Al at the Rh(111)/TiN(001) coincidence interface, most stable solute position, Γ = 1/1.00 atoms/nm², 16:11 interface supercell, twisted by 4.3°, TiN lattice strained 2.4% and -0.8% | r2SCAN (remark: an idealized interface, with no sites tried inside the TiN) | minimum Al-Rh distance from the solute 2.57 Å | atoms-in-molecules (AIM) charge of the Al solute atom 2.07 e | atomic volume of the Al solute (Voronoi) 14.0 Å^3